First-principles data

We ran transition-state theory on HSE06-D3(BJ)//r²SCAN+rVV10 on the reaction O-H* + MoCl5 → O-MoCl4* + HCl at a full inhibitor layer of benzoic acid (bound by PhCOOH + OH* → C7H5O2* + H2O; 4.5 per nm²) on amorphous Al₂O₃ film surface with an areal OH density of 7.2/nm² (1.11 nm² cell, gas at 10 Pa) (remark: not checked against measurements; from a constrained structure, not a true saddle; its electronic state is in doubt; one patch of a glass that a learned potential made; the slab has a lower form; with estimated vibrations) and found that its log10 of the rate constant from the adsorbed state in s⁻¹ at 400 °C is -24.2.
When the reaction O-[C3H9Si]* + Ru(EtCp)2 → O-Ru(EtCp)* + [C3H9Si]EtCp (Ru(EtCp)2 = bis(ethylcyclopentadienyl)ruthenium) at a full inhibitor layer of (dimethylamino)trimethylsilane (bound by SiMe3(NMe2) + H* → SiC3H9* + C2H7N; 3.1 per nm²), less one molecule per cell, on HfO₂(-111) (monoclinic, hydroxylated, terminal OH 2.3/nm², bridging OH 2.3/nm²) (1.31 nm² cell, gas at 10 Pa) is calculated with transition-state theory on rev-vdW-DF2//r²SCAN+rVV10 (remark: not checked against measurements; from a constrained structure, not a true saddle; the reference layer relaxed to a lower form; with estimated vibrations), the log10 of the rate constant from the adsorbed state in s⁻¹ at 250 °C is -27.9.
We ran transition-state theory on rev-vdW-DF2//r²SCAN+rVV10 on the reaction [C5H4N]* + Mo(cht)(CO)3 → [C5H4N]Mo(cht)(CO)2* + CO (Mo(cht)(CO)3 = tricarbonyl(cycloheptatriene)molybdenum) at a full inhibitor layer of pyridine (bound by pyridine → C5H4N* + ½ H2; 4.5 per nm²) on bare TiN(100) (1.78 nm² cell, gas at 10 Pa) (remark: not checked against measurements; from a constrained structure, not a true saddle; its electronic state is in doubt; with estimated vibrations) and found that its log10 of the rate constant from the adsorbed state in s⁻¹ at 250 °C is -44.6.
We ran transition-state theory on optB88-vdW//r²SCAN+rVV10 on the reaction O-[C3H9Si]* + MoO2Cl2 → O-MoOCl2(O[C3H9Si])* at a full inhibitor layer of (dimethylamino)trimethylsilane (bound by SiMe3(NMe2) + H* → SiC3H9* + C2H7N; 2.8 per nm²), less one molecule per cell, on hydroxylated wurtzite ZnO(0001), with 5.6 bridging OH per nm² (1.44 nm² cell, gas at 10 Pa) (remark: not checked against measurements; an unconfirmed saddle; other bonds change too; the polar slab has an unscreened field; with estimated vibrations) and found that its log10 of the rate constant from the adsorbed state in s⁻¹ at 400 °C is -3.9.
When the reaction Hf(NMe2)4 → Hf(NMe2)3* + NMe2* (Hf(NMe2)4 = tetrakis(dimethylamido)hafnium) at a full inhibitor layer of isopropanol (bound by iPrOH → C3H7O* + ½ H2; 3.4 per nm²), less one molecule per cell, on pristine Cu(111) (1.48 nm² cell, gas at 10 Pa) is calculated with transition-state theory on optB88-vdW//r²SCAN+rVV10 (remark: not checked against measurements; an unconfirmed saddle; the inhibitors move aside, over an unknown barrier; with estimated vibrations), the log10 of the rate constant from the adsorbed state in s⁻¹ at 250 °C is -4.9.
We ran transition-state theory on rev-vdW-DF2//r²SCAN+rVV10 on the reaction [C6H12BO2]* + MoCl5 → Cl* + [C6H12BO2]MoCl4* at a full inhibitor layer of pinacolborane (bound by HBpin → BC6H12O2* + ½ H2; 2.7 per nm²) on bare W(110) (1.48 nm² cell, gas at 10 Pa) (remark: not checked against measurements; each molecule is taken to wait as the bound ion; from a constrained structure, not a true saddle; the adsorbed precursor is ionized, so this holds only at about one per cell; the top may be a constrained point on the way into the layer; the top may be too high; with estimated vibrations) and found that its log10 of the rate constant from the adsorbed state in s⁻¹ at 400 °C is -4.4.
We ran transition-state theory on optB88-vdW//r²SCAN+rVV10 on the reaction [C4H12NSi]* + Mo(MeCp)(CO)2(NO) → [C4H12NSi]Mo(MeCp)(CO)(NO)* + CO (Mo(MeCp)(CO)2(NO) = dicarbonyl(methylcyclopentadienyl)(nitrosyl)molybdenum) at a full inhibitor layer of bis(dimethylamino)dimethylsilane (bound by SiMe2(NMe2)2 + H* → SiC4H12N* + C2H7N; 2.1 per nm²) on amorphous SiO₂ film surface with an areal OH density of 4.1/nm² (1.45 nm² cell, gas at 10 Pa) (remark: not checked against measurements; an unconfirmed saddle; one patch of a glass that a learned potential made; the slab has a lower form; with estimated vibrations) and found that its log10 of the rate constant from the adsorbed state in s⁻¹ at 250 °C is -5.7.
We ran transition-state theory on rev-vdW-DF2//r²SCAN+rVV10 on the reaction Ru(C6H6)(chd) → Ru(C6H6)* + chd (Ru(C6H6)(chd) = (benzene)(1,3-cyclohexadiene)ruthenium) on β-Si3N4(0001) with 6.0 OH and 6.0 NH per nm² (1.50 nm² cell, gas at 10 Pa) (remark: this method missed its lab check on sticking probabilities; a higher saddle may lie on the way; a lower path may exist; a structure isn't fully relaxed; the saddle covers only part of the step; the saddle may be that of another motion; the slab has a lower form; with estimated vibrations) and found that its log10 of the rate constant from the adsorbed state in s⁻¹ at 250 °C is -22.2.
We ran transition-state theory on rev-vdW-DF2//r²SCAN+rVV10 on the reaction [C4H9S]* + HfCl4 → Cl* + [C4H9S]HfCl3 at a full inhibitor layer of butanethiol (bound by BuSH + OH* → C4H9S* + H2O; 3.8 per nm²), less one molecule per cell, on disordered RuO2 layer on Ru(0001), with 3.8 OH per nm² (a model of ruthenium's native oxide) (1.57 nm² cell, gas at 10 Pa) (remark: not checked against measurements; from a constrained structure, not a true saddle; its electronic state is in doubt; one patch of a glass that a learned potential made; the reference layer relaxed to a lower form; with estimated vibrations) and found that its log10 of the rate constant from the adsorbed state in s⁻¹ at 250 °C is 6.9.
We ran transition-state theory on HSE06-D3(BJ)//r²SCAN+rVV10 on the reaction Hf(MeCp)2Me(OMe) → HfC13H17O(Cl)* + CH3* (in which the surface's Si-Cl bond parts, with what it took from the surface in brackets; Hf(MeCp)2Me(OMe) = methoxo(methyl)bis(methylcyclopentadienyl)hafnium) on Cl/Si(100)-(2×1) at one Cl per dimer atom (1.18 nm² cell, gas at 10 Pa) (remark: r2SCAN+rVV10 missed its lab check on sticking probabilities; with estimated vibrations) and found that its log10 of the rate constant from the adsorbed state in s⁻¹ at 250 °C is -5.8.
We ran transition-state theory on rev-vdW-DF2//r²SCAN+rVV10 on the reaction O-H* + Mo(C6H6)2 → O-Mo(C6H6)(C6H6·H)* on amorphous TiO₂ film surface with an areal OH density of 4.1/nm² (1.46 nm² cell, gas at 10 Pa) (remark: this method missed its lab check on sticking probabilities; a lower path may exist; an electron probably moves on adsorption; one patch of a glass that a learned potential made; the adsorbed molecule is an ion; the path was followed in a higher electronic state; with estimated vibrations) and found that its log10 of the rate constant from the adsorbed state in s⁻¹ at 250 °C is -2.1.
When the reaction Si(nPr)(OMe)3 → Si(nPr)(OMe)2* + OMe* (Si(nPr)(OMe)3 = trimethoxy(propyl)silane) on native oxide of Co metal (wurtzite CoO(0001) model, 5.7 bridging OH groups per nm²) (1.40 nm² cell, gas at 10 Pa) is calculated with transition-state theory on HSE06-D3(BJ)//r²SCAN+rVV10 (remark: r2SCAN+rVV10 missed its lab check on sticking probabilities; a higher saddle may lie on the way; a lower path may exist; includes a rearrangement of the surface; with estimated vibrations), the log10 of the rate constant from the adsorbed state in s⁻¹ at 250 °C is 5.6.